Calculated properties

Calculations on Rb3Ce2PaS6 (space group C2/m) with r²SCAN+rVV10 yield a density of states at the Fermi level with spin-orbit coupling of 0.67 per eV per atom.
With r²SCAN, we obtain for bismuth sulphate (space group R-3c, no. 167) an electron effective mass m* of 0.75 m₀.
With HSE06, we obtain for Bi3O2Se3 (space group I4/mmm, no. 139) a calculated min. direct gap of 0.91 eV, a calculated band-gap energy (incl. SOC) of 0.38 eV and a calculated minimum direct band gap with spin-orbit coupling of 0.38 eV.
Calculations on C13H18N4O2S (space group P-1, no. 2) with r²SCAN+rVV10 yield an energy separation between the two highest valence bands of 0.07 eV.